PBE gives a two-dimensional (2D) nanosheet of NbSe₂ (niobium diselenide) an electron work function of 5.53 eV.
PBEsol gives the (112̄0) facet of Sn₂GeSi (No. 160) (8.5-Å-thick slab passivated with hydrogen) a nucleus-to-nucleus film thickness excluding hydrogen atoms of 6.791 Å and a minimum interatomic distance excluding H atoms of 2.418 Å.
r²SCAN+SOC predicts that the (100) facet of PbSiGe₂ (No. 31) (10.5 Å slab) has a computed band gap of 0.00 eV.
PBEsol gives HgZnNa₂H₆ (No. 225) a bulk modulus B_0 of 52 GPa.
PBEsol predicts that the (11-20) surface of CdMgTe2 (P3m1) (7.0 Å film) (remark: doubtful: it includes the strain energy of another functional's geometry) has an E_surf of 0.30 J m⁻².
r2SCAN gives the (0001) surface of Au2Ag (P-3m1) (7.0 Å film) a DOS near E_F (about ±0.2 eV) of 0.279 states/eV per atom.
HSE06 predicts that NbV₂TaO₁₀ (No. 38) has a computed band gap of 2.81 eV.
PBE predicts that a neutral Al antisite on the In site in AlInN₂ (No. 122) (32 atoms per supercell) has a computed widest gap in the density of states around E_F of 1.419 eV and a computed energy separation between the highest filled and lowest empty states of 1.419 eV. In experiments on Al0.5In0.5N (alloy, wurtzite, P63mc), the optical gap is 2.56 eV (film, sputtered on sapphire, degenerate n-type 10^20-10^21 cm-3, Burstein-Moss shifted).